Within HSE06 hybrid DFT, an As(S) center (4-fold site) in CuYS2 (Pnma, #62) (site fraction 1/16) is found to have a calculated largest spacing between adjacent energy levels near the Fermi level of 1.831 eV and a calculated energy gap between occupied and unoccupied states of 0.000 eV.
Nb substituting for Ta in Hf2TaMoSi2 (Pmc21) (1 in 4) was studied in r2SCAN meta-GGA, where its a-axis lattice constant equals 3.532 angstrom, its b-axis length equals 8.308 angstrom, its unit-cell parameter c equals 6.938 angstrom, its average distance from the dopant site to its 6 nearest neighbors equals 2.662 angstrom and its ΔV_atom/V_atom equals 0.107 %.